Simulation summary

Ge<sub>3</sub>SnSi<sub>2</sub>N<sub>8</sub> (space group P1, #1) was studied in LDA, where its enthalpy of formation equals -0.69 eV/atom.